Calculated properties

crystal; space group; theory; result
AsCoOSm; P4/nmm, No. 129; r2SCAN; states at the Fermi level 0.23 per eV per atom
CaCuNiP2; I-4m2, No. 119; r2SCAN; formation energy -0.79 eV/atom
Au3Cu4Zn4; Immm, No. 71; r2SCAN; states at Fermi level with spin-orbit coupling 0.25 per eV per atom
AgNiPt2Sc4; R-3m, No. 166; r2SCAN; formation energy -0.86 eV/atom
Sr2SnSbP; P21/m; r2SCAN+rVV10; "energy above hull 66 meV/atom; cohesive energy 3.68 eV/atom; density 4.48 g/cm³; formation energy with spin-orbit coupling -0.938 eV/atom"
AuBa2Zn; P4/mmm, No. 123; r2SCAN; "interband ε2 (0.5 eV) 41; interband ε2 (0.75 eV) 16; interband ε2 (1 eV) 14; interband ε2 (1.25 eV) 15; interband ε2 (1.5 eV) 12; interband ε2 (2 eV) 6.2"
RuV11; Immm, No. 71; r2SCAN; "interband ε2 (3 eV) 24; interband ε2 (5 eV) 10"
Ag2Cs3P2Rb; Pm, No. 6; r2SCAN+rVV10; calculated band gap 1.16 eV
ordered NiGa0.25Al0.75; R3, No. 146; r2SCAN; "mean Bader charge (Ni) -1.46 e; mean Bader charge (Ga) 0.16 e; mean Bader charge (Al) 1.89 e"
Ir3Si2Y; Imma, No. 74; r2SCAN; "interband ε2 (3 eV) 12; interband ε2 (5 eV) 8.7"
Br3IrLa3; I4132, No. 214; r2SCAN+rVV10; "quadrupole coupling size (Br) 29.1 MHz; highest NQR line (Br) 14.8 MHz"
Sr2PbF8; Cm; r2SCAN; "electrons per atom (filled shells, Pb 6s) 0.8; band centre from the valence band top (filled shells, Pb 6s) -6.58 eV; electrons per atom (filled shells, Pb 6p) 0.7; band centre from the valence band top (filled shells, Pb 6p) -3.47 eV; electrons per atom (filled shells, F 2p) 5.6; band centre from the valence band top (filled shells, F 2p) -1.51 eV"
K2HgF5; C2/c; HSE06; "calculated least direct gap 1.55 eV; calculated band gap with spin-orbit coupling 1.57 eV"
La4N2SSe2; C2/m, No. 12; r2SCAN shifted to the HSE06 gap; "refractive index at long wavelengths 2.58; electronic permittivity 6.63; refractive index at 589 nm 2.82; birefringence at long wavelengths 0.104; birefringence at 589 nm 0.126; onset of direct absorption at 1 per μm 2.21 eV"
Al3CsF12Rb2; R-3m, No. 166; r2SCAN; mean electron effective mass 0.53 m_e
CrP3O9 (chromium metaphosphate); P-6c2, No. 188; r2SCAN+U; "nearest neighbours (P–O) 1.49 Å; nearest neighbours (Cr–O) 1.97 Å"